We ran DD-r²SCANH on a neutral vacant Zn site (Va_{Zn}) (site 1 of 2) in Mg3Cd3Zn2S8 (space group P-4) (supercell size: 32 atoms) (remark: doubtful: the cell, or its vacuum, may be too small for this result) and found that its calculated max. energy gap near EF is 2.190 eV and its calculated ε(lowest unoccupied) − ε(highest occupied) is 0.960 eV. We ran r²SCAN+D3(BJ) on AgAlSiTe2Se2 (space group C2) and found that its calculated band gap is 2.04 eV. When Cs6RbKAu4P4 (space group Cm) is calculated with MS-B86bl, the calculated band gap is 1.01 eV. When a neutral Nb-on-Zr antisite defect (Nb_{Zr}) (site 1 of 2) in Zr3Nb2N5 (space group C2/m) (30-atom cell, μi = μi(pure element)) is calculated with PBEsol, the ΔEf is 1.54 eV. We ran PBEsol on a (110)-cut slab of Ca5PdAu4 (thickness of about 8 Å, with substitution of the outermost Au by Ag) and found that its average nearest-neighbour interatomic distance is 3.008 Å, its geometric thickness (center to center of the outermost atoms) is 5.073 Å and its minimum distance d_min from a substitution site to any atom in the rest of the slab is 2.991 Å. We ran r²SCAN+rVV10+SOC on MgPdGa(100) surface (space group Pnma) (8.7 Å thick) and found that its calculated band gap is 0.00 eV. We ran r²SCAN+D3(BJ) on Sb8Se3 (space group C2/m) and found that its DOS near EF (about ±0.4 eV) is 0.147 states/eV per atom. When CuAgTlAlS4 (space group I-4) is calculated with PBEsol, the atomic volume is 21.2 Å^3/atom. We ran r²SCAN+rVV10 on Mg2CuNiGe2(010) surface (space group Ibam) (18.5 Å thick) and found that its DOS near EF (about ±0.2 eV) is 0.485 states/eV per atom. We ran r²SCAN+rVV10 on CsLiPbSe2 (space group C2/m) and found that its calculated direct band gap is 1.967 eV. We ran PBEsol on a neutral N interstitial in Mg2AuAg (space group P4/mmm) (32-atom cell, from the pure elements) and found that its ΔEf is 0.75 eV. When a neutral Nb-on-W antisite defect (Nb_{W}) (next to 1 Mo, 4 Nb, 3 Ta and 6 W) in TaNb3W3Mo (space group R3m) (32-atom cell, μi = μi(pure element)) is calculated with WC (remark: doubtful: it includes the strain energy of another functional's geometry), the ΔEf is 0.08 eV. When LaVN2(10-10) surface (space group P3_121) (6.4 Å thick) is calculated with HSE06, the calculated band gap is 0.00 eV. We ran HSEsol on a neutral Ir-on-Ni antisite defect (Ir_{Ni}) in Y2IrNi (space group P4/mmm) (supercell size: 32 atoms) and found that its DOS near EF (about ±0.4 eV) is 0.421 states/eV per atom. When a neutral vacant Ag site (Va_{Ag}) (site 3 of 6) in Ag15In4Bi (space group P4/mmm) (40-atom cell, μi = μi(pure element)) is calculated with PBEsol, the ΔEf is 0.71 eV. We ran PET-OMat-S (machine-learned potential) on Y4Hf2As3P3 (space group Cm) and found that its transverse elastic wave velocity in the polycrystal is 3.052 km/s and its Debye characteristic temperature from elastic data is 360.4 K.